amorphous SiO2 with 4.1 OH per nm², band of the O-H stretch of OH bonded to Si (2 modes per cell) at the reacting site before the step O-H* + SiMe3Cl → O-SiMe3* + HCl, 1.5 nm² cell | DFT-PBEsol (remark: not checked against measurements; one small patch, and a learned potential made the glass; rough, from few k-points) | infrared intensity per cell, sum of the two in-plane polarizations 100 km/mol
unpassivated Si(100) reconstructed into asymmetric dimers with p(2×2) periodicity, band of the symmetric Si-C stretch of CH3 bonded to Si (one mode per cell) at the reacting site after the step SiMe3Cl → SiMe3* + Cl*, simulation cell of 1.2 nm² | r²SCAN+rVV10 (remark: not checked against measurements; this method's intensities are noisy on Si and Ge, and weak ones by twofold or more; the product may have lower forms) | integrated IR absorption intensity per cell, polarised along the surface normal 3.0 km/mol